| formula | case | functional | ⁶⁹Ga quadrupole coupling constant [MHz] | net unpaired spin inside the atomic Voronoi polyhedron [electrons] |
|---|---|---|---|---|
| wurtzite GaN | Hg-for-Ga substitution, charge 0, spin 1/2, about Cs symmetry, nucleus: Ga with 4 N at 1.92 to 1.95 Å, 4.79 Å from the atom with the most spin, mean of 2 alike | DD-PBE0 on HSE06 geometries | -8.05 | 0.001 |